- Mo2As2P (Imm2, orthorhombic), Imm2 ordering, 30% unlike pairs: DFT (r2SCAN) lattice constant a 3.397 Å, length of lattice vector b 17.09 Å, c 5.880 Å, ρ 7.254 g/cm3, ⟨dNN⟩ 2.393 Å
- MoNb2S2Se4 (P3m1, trigonal), ε_[11-20] = +2.4%, uniaxial: HSE06+D3(BJ) computed bandgap 0.00 eV